Crystal  System  Functional  Remark  Result
Ga-Zn-O in the amorphous phase (Ga:Zn at. ratio 1:5)  Zn atom (bonded to 4 O at 1.96 to 2.03 Å), defect-free, quenched sample 3  LAK on r2SCAN geometries  such values missed their lab check; a learned potential made the glass  ⁶⁷Zn quadrupolar coupling constant C_Q -22.6 MHz
Ga-Zn-O in the amorphous phase (Ga:Zn at. ratio 1:2)  Zn atom (neighbours O at 1.83, 1.85 and 1.94 Å; nearest metal Zn at 2.86 Å; 2.7 Å from the defect) at an O vacancy (charge +2; the missing O was bonded to 1 Ga and 3 Zn; nearest metals Zn at 2.3 Å, Zn at 2.4 Å, Zn at 2.7 Å, Ga at 3.0 Å and Ga at 3.5 Å)  r²SCAN  such values missed their lab check; a learned potential made the glass  ⁶⁷Zn quadrupolar coupling constant C_Q 58.2 MHz; EFG tensor asymmetry 0.37
amorphous In-Zn oxide (In:Zn = 1:5)  Zn atom (bonded to 5 O; to 4 O without the defect; 3.70 Å from the defect) at an O vacancy with one H 2.6 Å away (charge +1; as H on metal; the missing O was bonded to 1 In and 3 Zn; the metals nearest to the vacant site are Zn at 2.4 Å, Zn at 2.6 Å, Zn at 2.7 Å, In at 2.9 Å and Zn at 3.1 Å)  r²SCAN  such values missed their lab check; a learned potential made the glass; includes a lasting rearrangement of the glass  ⁶⁷Zn quadrupolar coupling constant C_Q -23.6 MHz; EFG tensor asymmetry 0.04